- LaBiO4 (space group I4_1/a), using the LaSbO4 cell parameters: DFT (r2SCAN) mean nearest-neighbour (NN) spacing 2.079 Å, mean distance between the bismuth site and the 4 closest atoms 2.008 Å